First-principles data

Task: estimate the LDA result for the (10-11) surface of Ti₂Au₂C in R-3m (10.5 Å film).
Answer: calculated band gap 0.0 eV

Task: estimate the r2SCAN result for Au substituting for Rh in TiIr6Rh in Fm-3m (1 in 4).
Answer: substitution energy 1.8 eV

Q: What does HSE06 give for the (110) surface of La2ScAg in P4mm (5.0 Å film)?
A: The density of states within about 0.2 eV of the Fermi level is 0.863 states/eV per atom.

Q: What does vdW-DF-cx give for a neutral native silver interstitial in AgPbSeF in P4/nmm (32-atom cell)?
A: The calculated widest gap near the Fermi level is 1.138 eV and the calculated gap between filled and empty levels is 0.000 eV.

Q: What does LDA give for the (001) surface of PtPd8Sn2 in Immm (11.8 Å film)?
A: The density of states within about 0.2 eV of the Fermi level is 0.606 states/eV per atom.

Task: estimate the r2SCAN result for the (110) surface of CoPt₂ in I4₁/amd (6.7 Å film).
Answer: net magnetic moment 1.0 μB/atom

Q: What does r2SCAN+D3(BJ) give for a neutral bromine-site vacancy in ScPoBr in Pmmn (24-atom cell)?
A: The mean outward shift of the defect site's first shell of neighbours is 0.386 Å and the largest shift of a host atom is 0.386 Å.

Q: What does r2SCAN give for a vanadium atom occupying a tungsten lattice site in Cr₂Ti₂WC₅ in R-3m (1 in 4)?
A: The density of states within about 0.4 eV of the Fermi level is 0.385 states/eV per atom, the spin polarisation near the Fermi level is 38.10 %, the net spin moment of the cell is 14.95 μB and the largest spin moment on one atom is 1.963 μB.

Q: What does PBEsol+DMFT give for VIr₂TeSe₅ in Cm?
A: The largest lasting moment of a d shell in the paramagnet is 2.266 μB and the largest instantaneous moment of a d shell is 2.663 μB.

Task: estimate the HISS result for TmPtP in P-6m2.
Answer: density of states within about 0.4 eV of the Fermi level 0.973 states/eV per atom, spin polarisation near the Fermi level -69.48 % and largest spin moment on one atom 1.222 μB

Task: estimate the HISS result for the (11-20) surface of B4PAsSb2 in R3m (7.0 Å film).
Answer: ionization energy 5.8 eV

Task: estimate the r2SCAN+rVV10 result for neutral copper at an interstitial site in Ge₃Sb₂SeTe₅ in Cm (33-atom cell).
Answer: density of states within about 0.4 eV of the Fermi level 0.350 states/eV per atom

Q: What does MS-PBEl give for Ga substituting for Sn in Ta2V3Sn in P63/mmc (16.7% Ga)?
A: The density of states within about 0.4 eV of the Fermi level is 1.103 states/eV per atom.

Task: estimate the MS-B86bl result for a platinum atom occupying a nickel lattice site (site 1 of 3) in Co₄Ni₃Cu₃ in P3m1 (8.33% Pt).
Answer: density of states within about 0.4 eV of the Fermi level 0.787 states/eV per atom, spin polarisation near the Fermi level -59.64 %, net spin moment of the cell 35.19 μB and largest spin moment on one atom 1.886 μB

Q: What does r2SCAN give for the (11-20) surface of Ba₂Pt₆GeAs in R-3m (13.4 Å film)?
A: The calculated band gap is 0.0 eV.

Task: estimate the PBEsol result for HfZrTi₂Al₃ in Amm2.
Answer: density of states within about 0.4 eV of the Fermi level 0.641 states/eV per atom and energy of mixing from Hf2Ti2Al3 and Zr2Ti2Al3 in the P6/mmm structure 0.452 meV/atom

Task: estimate the PBEsol result for the (11-20) surface of LaNbSi3 in P63/mmc (12.4 Å film).
Answer: surface energy 1.8 J/m2

Q: What does PBEsol give for Ga₄Se₃S₂ in C2/m?
A: The formation energy is -0.5 eV/atom.

Q: What does PBEsol give for a neutral copper-site vacancy (14-fold site) in Zr₂PdNiCu₂Ga₂ in P-4m2 (32-atom cell, from the pure elements)?
A: The formation energy is 0.3 eV.

Task: estimate the PBEsol result for the (0001) surface of Fe₂Co₃ in R-3m (10.1 Å film) (remark: not the ground state).
Answer: surface energy 2.7 J/m2

Q: What does r2SCAN give for Y8Sb3PTe4 in R-3m?
A: The density of states within about 0.4 eV of the Fermi level is 0.388 states/eV per atom.

Task: estimate the r2SCAN result for a lanthanum atom occupying a scandium lattice site in a sheet of ScInS₃ (1 in 4) (remark: doubtful).
Answer: electron affinity 4.4 eV

Task: estimate the SCAN result for Ta₄Cr₃ in P6/mmm.
Answer: density of states within about 0.4 eV of the Fermi level 0.814 states/eV per atom

Task: estimate the r2SCAN result for a nickel atom occupying a zinc lattice site in La₂FeZnC in P4/mmm (1 in 6) (remark: doubtful: the cells may be in different spin or electronic states, so their differences needn't come from the stated change).
Answer: density of states within about 0.4 eV of the Fermi level 0.683 states/eV per atom

Q: What does r2SCAN give for a neutral selenium-site vacancy (site 2 of 3) in Y₆AsSe₅ in C2/m (36-atom cell)?
A: The density of states within about 0.4 eV of the Fermi level is 0.469 states/eV per atom.

Task: estimate the r2SCAN+D3(BJ) result for a phosphorus atom occupying a tellurium lattice site (site 4 of 4) in TiGeTe₄ in Cmc2₁ (1 in 24).
Answer: lattice constant a 3.851 Å, lattice constant b 16.01 Å, lattice constant c 10.84 Å, mean distance from the doped site to its 3 nearest neighbours 2.485 Å and change in volume per atom -1.303 %

Task: estimate the PET-OMat-S (machine-learned potential) result for CaMgNi₂In₄ in Amm2.
Answer: lowest optical phonon at the zone centre (negative if imaginary) 62.89 cm⁻¹

Task: estimate the r2SCAN result for the (110) surface of ScPtAgIn in F-43m (7.0 Å film).
Answer: calculated band gap 0.0 eV

Q: What does r2SCAN give for Ge substituting for Al (next to 6 Al, 3 Co, 4 Rh and 1 Ru) in RuRh2Co2Al5 in Cm (1 in 15)?
A: The substitution energy is 1.3 eV.

Q: What does HISS give for YPd2Si in P63/mmc?
A: The calculated band gap is 0.0 eV.

Task: estimate the LDA result for KAg₃ZrSe₂S₂ in Cmm2.
Answer: volume 25 Å³/atom

Task: estimate the HISS+SOC result for the (101) surface of NbNi₄Al₅ in P4/mmm (8.4 Å film).
Answer: density of states within about 0.2 eV of the Fermi level 0.330 states/eV per atom